Computed values

formula, space group, case, functional, remark, electron work function [eV]
(110)-oriented Ir₄Rh₅ surface, I4/mmm, film thickness 11.4 Å, r2SCAN+SOC, -, 5.44
(001)-oriented Rb₂CoF₄ surface, I4/mmm, film thickness 13.7 Å, GGA-PBEsol, -, 2.39
Zr₂NbSe₆, -, "selenium-site tellurium (TeSe) (next to 1 Nb and 2 Zr) in a sheet, 1/18 substitution", rev-vdW-DF2, -, 5.15
Zr₅In₃, -, "(110) surface slab, ~8 Å slab cut parallel to the {101} planes of the tetragonal parent structure", r²SCAN, -, 4.17
(100)-oriented BaPt₄Si₄ surface, I4/m, film thickness 8.4 Å, r²SCAN, -, 4.18
(100)-oriented HfTi₂C₃ surface, I4/mmm, film thickness 9.4 Å, HSE, -, 3.56
(001)-oriented NiTi martensite surface, -, film thickness 13.9 Å, rMS-RPBEl, -, 3.79
BaLaFeO4, I4mm, "(100) surface, 5.6 Å film", GGA-PBEsol, doubtful, 2.72
(010)-oriented Hf₂RuSi₂ surface, C2/m, film thickness 8.0 Å, optB88-vdW, -, 4.60
LaNi₂SnP, -, "(100) surface slab, film thickness ~11 Å, plane indexed on the ordered lattice", HSE, -, 3.79
TaMoN, P4/nmm, "(110) surface, 4.3 Å film", HSE, -, 3.79
(0001)-oriented RhPt₄ surface, R-3m, film thickness 11.2 Å, r²SCAN, -, 5.63
Ag3Al, C2/c, "(001) surface, 7.0 Å film", DFT-LDA, -, 4.96
(100)-oriented SrAu₂Ag₂ surface, I4/mmm, film thickness 6.2 Å, HSE, -, 3.47
(110)-oriented Cs₂Pt₂NiSe₄ surface, Fmmm, film thickness 11.3 Å, r²SCAN, -, 3.95
MgZrSb, I4/mmm, "(001) surface, 7.4 Å film", r2SCAN+SOC, -, 3.44